Simulation summary

With DFT-PBEsol, we obtain for TbFe2B2 (space group I4/mmm) a density of states within about 0.2 eV of the Fermi level of 1.679 states/eV per atom, a spin polarisation near the Fermi level of -70.22 % and a largest spin moment on one atom of 5.978 μB. With vdW-DF-cx, we obtain for TaSi4C5 (space group P3m1) a density of states within about 0.2 eV of the Fermi level of 0.284 states/eV per atom. With DFT-PBEsol, we obtain for TiSiTaC3 (space group Imm2) a density of states within about 0.2 eV of the Fermi level of 0.267 states/eV per atom, a shear modulus (Hill average) of 175.6 GPa, a Young's modulus (Hill average) of 435.8 GPa, a Drude plasma energy (mean over directions) of 5.309 eV, a resistivity times mean free path, ρλ (mean over directions) of 11.63 10⁻¹⁶ Ω m² and a Poisson's ratio (Hill average) of 0.241. Calculations on CoRuTa4 (space group I422) with SG4 yield a density of states within about 0.2 eV of the Fermi level of 0.924 states/eV per atom. Calculations on TiMoN (space group Imma) with r2SCAN+SOC yield a density of states within about 0.2 eV of the Fermi level of 0.583 states/eV per atom. With DFT (r2SCAN), we obtain for Mg4BaGeSi2 (space group P4/mmm) a density of states within about 0.2 eV of the Fermi level of 0.115 states/eV per atom. Calculations on Si5CGe4 (space group I-4m2) (at 3 GPa) with r2SCAN+SOC yield a density of states within about 0.2 eV of the Fermi level of 0.031 states/eV per atom. Calculations on HfAg2In (space group P2/m) with DFT (LDA) yield a density of states within about 0.2 eV of the Fermi level of 0.456 states/eV per atom and a mean Fermi velocity of 5.441 10⁵ m/s.